{"formula": "Cu2AlGaS4", "sg": "I-4", "case": "1 + 1 superlattice", "xc": "HSE06", "density [g/cm³]": 3.884, "mean distance to the nearest neighbour [Å]": 2.284, "lattice constant a [Å]": 5.355, "lattice constant c [Å]": 10.50, "mean distance from Ga to its 4 nearest neighbours [Å]": 2.290, "mean distance from Al to its 4 nearest neighbours [Å]": 2.264}
{"formula": "Fe2SeSi", "sg": "Cmcm", "xc": "r²SCAN", "density [g/cm³]": 6.201, "mean distance to the nearest neighbour [Å]": 2.353, "lattice constant a [Å]": 3.012, "lattice constant b [Å]": 20.92, "lattice constant c [Å]": 3.719, "mean distance from Fe to its 6 nearest neighbours [Å]": 2.472}
{"formula": "AsBaCoPRh", "sg": "C222", "case": "(1+1) SL", "xc": "r²SCAN", "density [g/cm³]": 6.847, "mean distance to the nearest neighbour [Å]": 2.506, "lattice constant a [Å]": 5.512, "lattice constant b [Å]": 12.91, "lattice constant c [Å]": 5.522, "mean distance from P to its 4 nearest neighbours [Å]": 2.270}
{"formula": "Se2Sn", "sg": "I-42d", "xc": "r²SCAN", "density [g/cm³]": 4.723, "mean distance to the nearest neighbour [Å]": 2.548, "lattice constant a [Å]": 6.083, "lattice constant c [Å]": 10.52, "mean distance from Sn to its 4 nearest neighbours [Å]": 2.548, "experimental value": "Se2Sn (trigonal, P-3m1): density = 6.01 g/cm³"}
{"formula": "Mo3Sn2V3", "sg": "R-3", "case": "(2+2) SL", "xc": "r²SCAN", "density [g/cm³]": 8.954, "mean distance to the nearest neighbour [Å]": 2.557, "lattice constant a [Å]": 7.092, "lattice constant c [Å]": 17.32, "mean distance from Mo to its 14 nearest neighbours [Å]": 2.918, "mean distance from V to its 14 nearest neighbours [Å]": 2.905}
{"formula": "CoNiSn", "sg": "Cmcm", "xc": "PBEsol", "density [g/cm³]": 9.802, "mean distance to the nearest neighbour [Å]": 2.489, "lattice constant a [Å]": 4.231, "lattice constant b [Å]": 7.319, "lattice constant c [Å]": 5.172, "mean distance from Sn to its 10 nearest neighbours [Å]": 2.631}
{"formula": "Zr2Ta2Pt4SiGe3", "sg": "P1", "case": "2 + 2 superlattice", "xc": "r²SCAN", "density [g/cm³]": 13.35, "mean distance to the nearest neighbour [Å]": 2.547, "lattice constant a [Å]": 6.552, "lattice constant b [Å]": 7.574, "lattice constant c [Å]": 7.873, "mean distance from Zr to its 15 nearest neighbours [Å]": 3.056}
{"formula": "CaPbCu4O6", "sg": "P21/m", "case": "2 + 2 superlattice", "xc": "r²SCAN", "density [g/cm³]": 6.276, "mean distance to the nearest neighbour [Å]": 1.938, "lattice constant a [Å]": 3.774, "lattice constant b [Å]": 10.38, "lattice constant c [Å]": 8.074, "β of the conventional cell [°]": 90.37}
{"formula": "Co2Mn2TiZr", "sg": "Imm2", "case": "(1+1) SL", "xc": "PBEsol", "density [g/cm³]": 7.946, "mean distance to the nearest neighbour [Å]": 2.456, "lattice constant a [Å]": 4.578, "lattice constant b [Å]": 4.868, "lattice constant c [Å]": 6.880, "mean distance from Mn to its 6 nearest neighbours [Å]": 2.362}
{"formula": "Au2FeGa4Re", "sg": "Pmm2", "case": "(1+1) SL", "xc": "PBEsol", "density [g/cm³]": 12.40, "mean distance to the nearest neighbour [Å]": 2.549, "lattice constant a [Å]": 2.781, "lattice constant b [Å]": 6.561, "lattice constant c [Å]": 6.717, "mean distance from Re to its 12 nearest neighbours [Å]": 2.719}
{"formula": "YPt2Ga2", "sg": "P4/nmm", "xc": "r²SCAN", "density [g/cm³]": 11.25, "mean distance to the nearest neighbour [Å]": 2.613, "lattice constant a [Å]": 4.124, "lattice constant c [Å]": 10.74, "mean distance from Y to its 16 nearest neighbours [Å]": 3.273}
{"formula": "Co2CrMoTi4", "sg": "Pmma", "case": "(2+2) SL", "xc": "PBEsol", "density [g/cm³]": 7.025, "mean distance to the nearest neighbour [Å]": 2.563, "lattice constant a [Å]": 4.241, "lattice constant b [Å]": 6.006, "lattice constant c [Å]": 8.487, "mean distance from Cr to its 8 nearest neighbours [Å]": 2.598}